Calculated properties

crystal	symmetry	functional	average Sr Bader charge [e]	average Zr Bader charge [e]	average O Bader charge [e]
O3SrZr	Cmcm, No. 63	r2SCAN	1.62	2.65	-1.42